Simulation summary

DFT-PBEsol run on Pb3Zn3Se5Te (#156) finished: calculated band gap = 0.43 eV
DFT (LDA) run on CuInGeS4 (I-4) finished: mean atomic volume = 20.9 Å³/atom
AM05 run on BiPb2Au2Sb (#115) finished: excess enthalpy over a mechanical mixture of F-43m AuPbSb and F-43m AuPbBi = 0.327 meV atom⁻¹
SOGGA run on Au4Si (I-42m) finished: mean density of states in a window of roughly ±0.2 eV centred on E_F = 0.119 states/eV per atom, direction-averaged ω_p = 3.502 eV, bare in-plane plasma frequency ω_p,ab = 3.249 eV, free-carrier plasma energy in the c direction = 3.961 eV, ρ × λ (directional average) = 36.20 10⁻¹⁶ Ω m², resistivity–mean free path product in the basal plane = 39.43 10⁻¹⁶ Ω m²
r²SCAN+SOC run on Ga2AlZr (#123) finished: calculated band gap = 0.00 eV
MS-B86bl run on Al3Pt (#194) finished: mean atomic volume = 16.0 Å³/atom
DFT (r2SCAN) run on AlInPt2Cd4 (#187) finished: enthalpy of formation = -0.41 eV/atom
DFT-PBEsol run on RuTaLiGe (#216) (remark: without LO-TO splitting) finished: highest Γ-point phonon frequency = 442 cm^-1